DFT results

[MACE-MPA-0 (machine-learned potential)] NaNpCO5 [#31], neutral O vacancy (site 3 of 4), 32-atom cell, from the pure elements: energy of formation = 4.7 eV
[PET-OMAD-S (machine-learned potential)] YCu4P2 [#136], neutral Y vacancy, 28-atom cell, from the pure elements: energy of formation = 3.9 eV
[r2SCAN-L] CdHgSTe [#6], neutral Hg antisite on the Cd site (next to 2 S and 2 Te), 24-atom cell, from the pure elements (remark: doubtful: it includes the strain energy of another functional's geometry): energy of formation = 1.0 eV
[r2SCAN] MgHg3Se2Te2 [#35], neutral Hg interstitial, 32-atom cell, from the pure elements (remark: doubtful): energy of formation = 1.5 eV
[OFR2] NbWMo6 [P4/mmm], neutral W-on-Mo antisite (site 1 of 3), 32-atom cell, from the pure elements (remark: doubtful: it includes the strain energy of another functional's geometry): energy of formation = 0.0 eV
[r2SCAN] In2PBi [#122], neutral In vacancy, 32-atom cell, from the pure elements (remark: doubtful): energy of formation = 2.6 eV
[HSE06] RbAlC2O6 [#148], neutral Al vacancy, 40-atom cell, from the pure elements (remark: doubtful: it includes the strain energy of another functional's geometry): energy of formation = 14.2 eV
[r2SCAN] SrYIr4 [#216], neutral Y antisite on the Ir site, 24-atom cell, from the pure elements: energy of formation = 1.3 eV
[PBEsol] TaNb4C5 [R-3m], neutral Nb vacancy (site 1 of 2), 40-atom cell, from the pure elements: energy of formation = 5.0 eV
[r2SCAN-L] Ti2MoAu [#225], neutral Au vacancy, 32-atom cell, from the pure elements (remark: doubtful: it includes the strain energy of another functional's geometry): energy of formation = 2.1 eV
[LDA] LiSnBr3, neutral Sn vacancy in a sheet, 20-atom cell, from the pure elements (remark: doubtful: it includes the strain energy of another functional's geometry): energy of formation = 2.0 eV
[MACE-MPA-0 (machine-learned potential)] Ag12In6Sn [#148], neutral In antisite on the Ag site (10-fold site), 38-atom cell, from the pure elements: energy of formation = 0.1 eV
[rVV10] SbTeBr [#12], neutral Br vacancy, 36-atom cell, from the pure elements: energy of formation = 2.3 eV
[r2SCAN+SOC] Zr4Ag [I4/mmm], neutral Zr interstitial, 25-atom cell, Zr-rich: energy of formation = 3.9 eV
[PBEsol] CuTiZrS4 [Imma], neutral Ti vacancy, 28-atom cell, from the pure elements: energy of formation = 4.3 eV
[SCAN] ZrSi2C3 [Pmm2], neutral C vacancy (site 4 of 4), 48-atom cell, from the pure elements (remark: doubtful: it includes the strain energy of another functional's geometry): energy of formation = 3.5 eV